Formula, Symmetry, Method, Result
In2Pt2Ba, I4/mmm, r2SCAN, density of states at the Fermi energy 0.56 per eV per atom
BeGeSb2, I-42d, HSE06, theoretical E_gap 0.5 eV